First-principles data

When 5-atom titanium cluster on the (100) surface of copper (putative global minimum, unreacted with the surface) is calculated with RPBE (remark: the same calculation in r2SCAN+rVV10 missed its lab check), the binding energy per atom against isolated adatoms (positive if bound) is 0.81 eV, the energy to detach one atom as an isolated adatom is 0.86 eV, the energy per atom relative to the bulk metal is 0.93 eV, the binding energy per atom against free atoms (positive if bound) is 3.89 eV and the energy to split into adsorbed clusters of 3 and 2 atoms is 1.09 eV.
When the reaction SiH3* → SiH2* + H* (decomposition of an adsorbed fragment; the group's H moves to a surface Si atom that is three or more bonds from its site, and its Si atom bonds to a surface Si atom that is two bonds from its site) at the two atoms of one dimer (Si-SiH3 and Si-H) on otherwise clean Si(001)-2×1 under −3.0% in-plane strain (2.22 nm² surface cell) is calculated with r2SCAN+rVV10 (remark: this method missed its lab check on barriers; a state with two lone dangling bonds may have a lower, spin-polarized form), the activation barrier is 1.15 eV and the reverse barrier is 1.81 eV.
We ran LAK on r2SCAN geometries on an O atom (neighbours Ga at 1.83 Å (which has 3 O), Ga at 1.91 Å (4 O), In at 2.17 Å (5 O); 3.24 Å from the defect) at an O vacancy (charge +1; the missing O was bonded to 1 In and 1 Ga; nearest metals Ga at 1.9 Å, In at 1.9 Å, In at 3.2 Å, Zn at 3.5 Å and Zn at 3.9 Å) in InGaZnO4 (amorphous, low density, 4.75 g/cm³) (remark: not checked against measurements; a learned potential made the glass; this form is never the stable one in HSE06) and found that its isotropic ¹⁷O hyperfine coupling is -45.4 MHz, its principal ¹⁷O hyperfine value (smallest in size) is -34.0 MHz, its principal ¹⁷O hyperfine value (middle in size) is -34.4 MHz and its principal ¹⁷O hyperfine value (largest in size) is -67.8 MHz.
When V_OH defect (one H inside an O vacancy) in a-In-Ga-Zn-O with In:Ga:Zn = 3:1:2 is calculated with HSE (remark: a learned potential made the glass; not checked against measurements), the standard deviation over sites of the reaction energy per H of filling the vacancy from H2 gas (charge 0 when empty and +1 when filled, Fermi level at the conduction band minimum) is 0.47 eV and the standard deviation over sites of the reaction energy per H of filling the vacancy from H2 gas (charge +2 when empty and +1 when filled, Fermi level at the conduction band minimum) is 0.47 eV.
When In-doped wurtzite GaN with In on 50% of cation sites (σ = 0, single SQS configuration, Ga24In24N48) is calculated with HSE (remark: the same calculation in r2SCAN+rVV10 missed its lab check), the optical permittivity perpendicular to c is 5.88 and the optical permittivity along c is 6.06.
We ran HSE06-D3(BJ)//r2SCAN+rVV10 on the reaction SiH4(g) → SiH3* + H* (dissociative adsorption; SiH3 goes to the Ge atom and H to the Si atom) at neighbouring atoms of two dimers in one row (bare Si and bare Ge) on clean Si(001)-(2×1) (2.36 nm² surface cell) (remark: not checked against measurements) and found that its adsorption energy before reaction (negative if bound) is -0.54 eV.
When defect complex of an oxygen vacancy and an added hydrogen atom near the a-Al2O3/a-InGaZnO4 heterointerface (at a depth of 1.4 Å in amorphous Al2O3 from interface 2) is calculated with TASK (remark: one site in one model; the passivant doesn't stay bonded at the defect; includes a wider rearrangement of the stack; its depth differs with its charge; the same calculation in HSE06 missed its lab check), the transition level above valence band of amorphous InGaZnO4 (+3/+1) is 1.78 eV.
When the EI fragmentation HfF + e⁻ → F⁺ + Hf + 2e⁻ in the gas phase is calculated with r2SCAN-D4//ωB97X-D3(BJ) (remark: not checked against measurements; an atom's spin-orbit lowering may be too small), the thermochemical threshold energy at 0 K is 24.42 eV.
We ran harmonic transition-state theory on rev-vdW-DF2 on CH2NH(ads) → CH2(ads) + NH(ads) on Mo(321) (remark: this method missed its lab check on barriers) and found that its log10 of the forward rate constant in s⁻¹ (200 °C) is 7.1, its log10 of the forward rate constant in s⁻¹ (300 °C) is 8.2, its log10 of the forward rate constant in s⁻¹ (400 °C) is 9.0, its log10 of the backward rate constant in s⁻¹ (300 °C, per site at unit coverages) is 0.0 and its log10 of the reaction probability per collision from the gas (300 °C) is 0.0.
When the reaction Ru(tmm)(CO)3* + O* → Ru(CH2C(CH)CH2)(CO)3* + OH* on Ru(10-11) (tmm: trimethylenemethane) is calculated with harmonic transition-state theory on rev-vdW-DF2 (remark: this method missed its lab check on barriers), the log10 of the forward rate constant in s⁻¹ (200 °C, per site at unit coverages) is 0.2, the log10 of the forward rate constant in s⁻¹ (300 °C, per site at unit coverages) is 2.5, the log10 of the forward rate constant in s⁻¹ (400 °C, per site at unit coverages) is 4.1 and the log10 of the backward rate constant in s⁻¹ (300 °C, per site at unit coverages) is 0.3.
When the gas-phase dissociation Mo(CO)(PMe3) → Mo(CO) + PMe3 is calculated with r2SCAN-D4//ωB97X-D3(BJ) (remark: not checked against measurements), the bond dissociation energy at 0 K is 1.68 eV.
We ran binary-encounter-Bethe (BEB) theory on Hartree-Fock orbitals with an ωB97M-V threshold on gaseous Pd(OAc) (name: (acetato)palladium) (remark: not checked against measurements; its ionization threshold is unsure; Hartree-Fock's electronic state may differ from DFT's) and found that its total electron-impact ionization cross section at 10 eV is 0.0773 Å², its total electron-impact ionization cross section at 12 eV is 0.356 Å², its total electron-impact ionization cross section at 15 eV is 1.43 Å², its total electron-impact ionization cross section at 20 eV is 3.91 Å², its total electron-impact ionization cross section at 30 eV is 7.78 Å² and its total electron-impact ionization cross section at 50 eV is 11.3 Å².